GGA-PBE run on WSTe, sheet finished: lowest optical phonon at the zone centre (negative if imaginary) = 149.2 cm⁻¹
PET-OMAD-S (machine-learned potential) run on chalcopyrite CuGaTe2 finished: lowest optical phonon at the zone centre (negative if imaginary) = 50.02 cm⁻¹
WC run on tetragonal RuMg (space group P4/mmm) finished: lowest optical phonon at the zone centre (negative if imaginary) = 203.4 cm⁻¹
GGA-PBE run on orthorhombic TiSn3O8 (space group Immm), -4.5% uniaxial strain along [100] finished: lowest optical phonon at the zone centre (negative if imaginary) = 98.51 cm⁻¹
GFN1-xTB (tight binding) run on GaB3N2P2 (space group P3m1) finished: lowest optical phonon at the zone centre (negative if imaginary) = -39.47 cm⁻¹
MACE-MPA-0 (machine-learned potential) run on orthorhombic ordered MgCdSi0.5Ge0.5O4 (space group Imm2) finished: lowest optical phonon at the zone centre (negative if imaginary) = 80.77 cm⁻¹
Stillinger-Weber (force field) run on trigonal ordered CdS0.5Se0.5 (space group P3m1), +3% biaxial strain in the (11-20) plane, other dimensions held finished: lowest optical phonon at the zone centre (negative if imaginary) = 81.58 cm⁻¹
PET-OMat-S (machine-learned potential) run on cubic InN (space group F-43m), -3% biaxial strain in the (001) plane, other dimensions held finished: lowest optical phonon at the zone centre (negative if imaginary) = 472.2 cm⁻¹
SevenNet-l3i5 (machine-learned potential) run on WC-type NbN, +0.75% biaxial strain in the (11-20) plane finished: lowest optical phonon at the zone centre (negative if imaginary) = 427.2 cm⁻¹
PBE+D3(BJ) run on rhombohedral MgI2 (space group R-3m), +3% biaxial strain in the (0001) plane finished: lowest optical phonon at the zone centre (negative if imaginary) = 63.32 cm⁻¹
PET-OMat-S (machine-learned potential) run on TiSiC2 (space group R3m), -2% uniaxial strain along [0001] finished: lowest optical phonon at the zone centre (negative if imaginary) = 157.6 cm⁻¹
GGA-PBE run on hawleyite (CdS), +1.5% uniaxial strain along [111] finished: lowest optical phonon at the zone centre (negative if imaginary) = 214.1 cm⁻¹
PET-OMat-S (machine-learned potential) run on orthorhombic Cs3Mn2CrF12 (space group Amm2) finished: lowest optical phonon at the zone centre (negative if imaginary) = 33.67 cm⁻¹
PET-MAD-S 1.6+D3(BJ) (machine-learned potential) run on orthorhombic ordered Hg0.25Zn0.75Se0.5Te0.5 (space group Pmm2), +0.5% uniaxial strain along [100] finished: lowest optical phonon at the zone centre (negative if imaginary) = 26.25 cm⁻¹
MACE-MPA-0 (machine-learned potential) run on monoclinic OsFeNi6 (space group C2/m) finished: lowest optical phonon at the zone centre (negative if imaginary) = 117.1 cm⁻¹
GGA-PBEsol run on tetragonal ordered HfSn0.5Si0.5O4 (space group I-4m2) finished: lowest optical phonon at the zone centre (negative if imaginary) = 53.11 cm⁻¹